Simulation summary

SrIrCuZn (11-20) surface (R3m), d_slab = 10.7 Å
functional: PBEsol
γ_surf: 1.2 J m⁻²